First-principles data

NdZn(100) [Pm-3m]/Sb2S3(100) [Pnma] by r2SCAN+rVV10 with HSE06 band edges (remark: this method failed a lab check: a barrier's change between two metals on one substrate; 4f levels left out) -> electron barrier 0.484 eV, hole barrier 1.30 eV